First-principles data

GaFeO3 (space group R32) was studied in CHGNet 0.3.0 (machine-learned potential) (remark: not the ground state), where its volume equals 10.3 Å3/atom. Within GGA-PBEsol, In2Ga3AlAs6 (space group Cm) (-1% uniaxial strain parallel to [100]) is found to have a volume of 24.4 Å3/atom.